First-principles data

Compound & Space group & Functional & Density of electronic states at ε_F [per eV per atom] \\
\hline
CPSc₄Se₂ & P2/m & DFT (r2SCAN) & 0.27 \\